Simulation summary

formula; case; method; remark; log10 of the rate constant of the reaction from the adsorbed state in s⁻¹ (250 °C); log10 of the reverse rate constant in s⁻¹ (250 °C); log10 of the reaction probability per collision (250 °C)
amorphous SiO2 with 4.1 OH per nm²; "reaction O-H* + HfCp(NMe2)3 → O-Hf(C5H5)(NMe2)2* + HNMe2 (HfCp(NMe2)3 = (cyclopentadienyl)tris(dimethylamido)hafnium) at a full inhibitor layer of butanoic acid (bound by nPrCOOH + OH* → C4H7O2* + H2O; 3.4 per nm²), less one molecule per cell,, 1.45 nm² cell, gas at 10 Pa"; transition-state theory on rev-vdW-DF2//r2SCAN+rVV10; "not checked against measurements; from a constrained structure, not a true saddle; one patch of a glass that a learned potential made; the slab has a lower form; with estimated vibrations"; 11.5; 7.3; 0.0